1. amorphous In-Zn mixed oxide with a molar In-to-Zn ratio of 1:5, O atom (bonded to 1 In and 3 Zn; 3.82 Å from the defect) at an O vacancy holding one H (charge +1; as H on metal; the missing O was bonded to 1 In and 3 Zn; nearest metals Zn at 1.9 Å, Zn at 2.0 Å, In at 2.4 Å, Zn at 2.8 Å and Zn at 3.1 Å): r2SCAN (remark: not checked against measurements; a learned potential made the glass; without the cell's charged background, about 0.2 eV higher per unit of positive charge; with the core hole its sign may differ) O 1s XPS binding energy shift (initial-state approximation) referenced to the mean of all O sites in the defect-free film 0.41 eV, initial-state ΔBE(O 1s) vs. the same atom without the defect 0.05 eV
2. amorphous Ga-Zn mixed oxide with a molar Ga-to-Zn ratio of 5:1, O atom (neighbours Ga at 1.81 Å (which has 4 O), Ga at 1.86 Å (5 O), Ga at 2.29 Å (4 O); 2.44 Å from the defect) at interstitial H (charge -1; as H on metal; nearest metals Zn at 1.7 Å, Ga at 1.7 Å, Zn at 3.1 Å, Ga at 3.2 Å and Zn at 3.2 Å): r2SCAN (remark: not checked against measurements; a learned potential made the glass; usually not the lowest form at this charge; includes a lasting rearrangement of the glass; without the cell's charged background, about 0.2 eV higher per unit of positive charge; with the core hole its sign may differ) O 1s XPS binding energy shift (initial-state approximation) referenced to the mean of all O sites in the defect-free film -0.44 eV, initial-state ΔBE(O 1s) vs. the same atom without the defect -0.87 eV
3. a-In–Ga–Zn–O with cation ratio In:Ga:Zn = 2:1:1, O atom (bonded to 3 In and 1 Ga; 3.55 Å from the defect) at interstitial H (charge -1; as H on metal; nearest metals In at 1.8 Å, In at 2.3 Å, Zn at 2.4 Å, Zn at 3.0 Å and Zn at 3.1 Å): r2SCAN (remark: not checked against measurements; a learned potential made the glass; usually not the lowest form at this charge; without the cell's charged background, about 0.2 eV higher per unit of positive charge; with the core hole its sign may differ) O 1s XPS binding energy shift (initial-state approximation) referenced to the mean of all O sites in the defect-free film 0.70 eV, initial-state ΔBE(O 1s) vs. the same atom without the defect 0.08 eV
4. amorphous InGaZnO4 with a low mass density of 5.53 g cm⁻³, O atom (bonded to 2 In and 1 Ga; 3.71 Å from the defect) at interstitial H (charge -1; as a hydroxyl; nearest metals In at 2.5 Å, In at 2.7 Å, Zn at 2.7 Å, In at 2.7 Å and In at 2.9 Å): r2SCAN (remark: not checked against measurements; a learned potential made the glass; metals trap two of the electrons, and in HSE06 such forms are almost never as stable as charge +1; includes a lasting rearrangement of the glass; without the cell's charged background, about 0.2 eV higher per unit of positive charge; with the core hole its sign may differ) O 1s XPS binding energy shift (initial-state approximation) referenced to the mean of all O sites in the defect-free film -0.46 eV, initial-state ΔBE(O 1s) vs. the same atom without the defect -0.18 eV
5. amorphous In-Ga-Zn oxide (In:Ga:Zn = 5:1:6), O atom (bonded to 2 In and 2 Zn; to 3 In and 1 Zn without the defect; 2.85 Å from the defect) at interstitial H (charge -1; as a hydroxyl; nearest metals In at 2.5 Å, In at 2.6 Å, Zn at 2.6 Å, Zn at 2.7 Å and In at 2.9 Å): r2SCAN (remark: not checked against measurements; a learned potential made the glass; it may ionize in a larger cell; metals trap two of the electrons, and in HSE06 such forms are almost never as stable as charge +1; includes a lasting rearrangement of the glass; without the cell's charged background, about 0.2 eV higher per unit of positive charge; with the core hole its sign may differ) O 1s XPS binding energy shift (initial-state approximation) referenced to the mean of all O sites in the defect-free film -0.12 eV, initial-state ΔBE(O 1s) vs. the same atom without the defect 0.01 eV
6. amorphous-phase Ga2O3, O atom (bonded to 3 Ga; 2.98 Å from the defect) at an O vacancy (charge +2; the missing O was bonded to 2 Ga; nearest metals Ga at 2.4 Å, Ga at 2.7 Å, Ga at 3.0 Å, Ga at 3.3 Å and Ga at 3.5 Å): r2SCAN (remark: not checked against measurements; a learned potential made the glass; without the cell's charged background, about 0.2 eV higher per unit of positive charge; with the core hole its sign may differ) O 1s XPS binding energy shift (initial-state approximation) referenced to the mean of all O sites in the defect-free film 0.14 eV, initial-state ΔBE(O 1s) vs. the same atom without the defect 0.34 eV
7. amorphous In-Zn oxide (In:Zn = 2:1), O atom (bonded to 2 In and 2 Zn; 2.74 Å from the defect) at interstitial H (charge +1; as a hydroxyl; nearest metals Zn at 2.3 Å, In at 2.6 Å, In at 2.6 Å, Zn at 2.6 Å and In at 2.9 Å): r2SCAN (remark: not checked against measurements; a learned potential made the glass; without the cell's charged background, about 0.2 eV higher per unit of positive charge; with the core hole its sign may differ) O 1s XPS binding energy shift (initial-state approximation) referenced to the mean of all O sites in the defect-free film 0.01 eV, initial-state ΔBE(O 1s) vs. the same atom without the defect 0.06 eV
8. amorphous-phase In2O3, O atom (bonded to 3 In; 3.21 Å from the defect) at an O vacancy holding one H (charge -1; as H on metal; the missing O was bonded to 3 In; nearest metals In at 1.4 Å, In at 1.9 Å, In at 2.3 Å, In at 3.1 Å and In at 3.8 Å): r2SCAN (remark: not checked against measurements; a learned potential made the glass; metals trap two of the electrons, and in HSE06 such forms are almost never as stable as charge +1; without the cell's charged background, about 0.2 eV higher per unit of positive charge; with the core hole its sign may differ) O 1s XPS binding energy shift (initial-state approximation) referenced to the mean of all O sites in the defect-free film -0.10 eV, initial-state ΔBE(O 1s) vs. the same atom without the defect -0.05 eV